Computed values

ScAgBa₂O₄ in P4/mmm, temp. 300 K by r²SCAN => median phonon MFP for thermal transport 11 nm, median group velocity of heat-carrying phonons 2.9 km/s, median lifetime of the phonons responsible for heat conduction 5.7 ps